DFT results

Crystal & Symmetry & System & Functional & Remark & Result \\
\hline
Fe$_3$Co$_2$Pd(1 1 0) slab & P4/mmm, no. 123 & film thickness 5.8 Å & DFT-r2SCAN & - & near-Fermi-level density of states (DOS, window half-width ≈ 0.2 eV) 0.490 states/eV per atom; maximum spin magnetic moment on a single atom 3.269 Bohr magnetons \\
BaPd$_2$Ga(1 0 0) slab & Pmmn, no. 59 & film thickness 8.7 Å & DFT-HSE06 & - & near-Fermi-level density of states (DOS, window half-width ≈ 0.2 eV) 0.317 states/eV per atom \\
Zr2Co2Sn & Cmmm & (100) surface, 7.7 Å film & rev-vdW-DF2 & - & near-Fermi-level density of states (DOS, window half-width ≈ 0.2 eV) 0.797 states/eV per atom \\
YAu$_4$Zn$_3$(10$\bar{1}$0) slab & R$\bar{3}$m, no. 166 & film thickness 5.1 Å & DFT-r2SCAN & - & near-Fermi-level density of states (DOS, window half-width ≈ 0.2 eV) 0.449 states/eV per atom \\
Hf$_2$VPt(1 1 0) slab & P4/mmm, no. 123 & film thickness 9.2 Å & DFT-PBEsol & - & near-Fermi-level density of states (DOS, window half-width ≈ 0.2 eV) 1.114 states/eV per atom; spin polarization around the Fermi energy 11.11 %; maximum spin magnetic moment on a single atom 1.252 Bohr magnetons \\
Ta$_8$Cr & I4/mmm, no. 139 & - & DFT-PBEsol & - & near-Fermi-level density of states (DOS, window half-width ≈ 0.2 eV) 1.260 states/eV per atom; Voigt–Reuss–Hill shear modulus 68.77 GPa; polycrystalline Young's modulus (Hill) 186.1 GPa; second-order elastic constant C$_{11}$ 306.2 GPa; second-order elastic constant C$_{12}$ 162.0 GPa; second-order elastic constant C$_{13}$ 163.2 GPa \\
ScZrGe$_4$ & Amm2, no. 38 & - & DFT-r2SCAN & - & near-Fermi-level density of states (DOS, window half-width ≈ 0.2 eV) 0.281 states/eV per atom \\
CaMg$_2$Cu$_2$ & - & thin film exposing the (010) face, around 9 Å in thickness, indices relative to the ordered structure's axes & DFT-PBEsol & doubtful & near-Fermi-level density of states (DOS, window half-width ≈ 0.2 eV) 0.545 states/eV per atom \\
PdCuZnAl & P4mm & (110) surface, 8.6 Å film & DFT-PBEsol & - & near-Fermi-level density of states (DOS, window half-width ≈ 0.2 eV) 0.340 states/eV per atom \\
Mg$_2$Au$_3$Bi(1 0 1) slab & P4/mmm, no. 123 & film thickness 15.8 Å & DFT-PBEsol & - & near-Fermi-level density of states (DOS, window half-width ≈ 0.2 eV) 0.372 states/eV per atom \\
AuCrTe2 & R-3m & (10-10) surface, 3.4 Å film & DFT-HSE06 & - & near-Fermi-level density of states (DOS, window half-width ≈ 0.2 eV) 0.333 states/eV per atom; spin polarization around the Fermi energy 61.34 %; maximum spin magnetic moment on a single atom 3.678 Bohr magnetons \\
Ti$_5$WGe$_2$Si$_2$(0 1 0) slab & Cmmm, no. 65 & film thickness 8.7 Å & DFT-PBEsol & - & near-Fermi-level density of states (DOS, window half-width ≈ 0.2 eV) 0.826 states/eV per atom \\